compound & space group & system & method & remark & ionisation energy [eV] \\
\hline
hexagonal LiBaP & P$\bar{6}$m2 & (11$\bar{2}$0) surface, thickness t = 8.7 Å & DFT-PBEsol & - & 2.65 \\
orange mercuric iodide & I4$_{1}$/amd & free-standing 2D crystal, layer count 2 & r²SCAN+rVV10 & - & 6.49 \\
trigonal BaAl$_{2}$Ti$_{2}$O$_{8}$ & P$\bar{3}$ & (10$\bar{1}$1) surface, thickness t = 12.3 Å & r²SCAN+D3(BJ) & - & 6.71 \\
trigonal Hf$_{2}$TiSiC$_{4}$ & P3m1 & (11$\bar{2}$0) surface, thickness t = 5.1 Å & r²SCAN+D3(BJ)+SOC & - & 3.12 \\
rhombohedral B$_{2}$PSb & R3m & (11$\bar{2}$0) surface, thickness t = 6.9 Å & DFT (r2SCAN) & - & 5.23 \\
monoclinic Mo$_{2}$S$_{3}$Te & P2/m & free-standing 2D crystal, thickness 1 layer & r²SCAN+D3(BJ)+SOC & doubtful & 6.16 \\
wolframite-type MgMoO4 & P2/c & (010) surface, 17.1 Å film & r²SCAN+D3(BJ)-ATM & - & 7.12 \\
tetragonal CaPdBN & P4/nmm & (100) surface, thickness t = 13.1 Å & hybrid DFT (HSE06) & - & 3.28 \\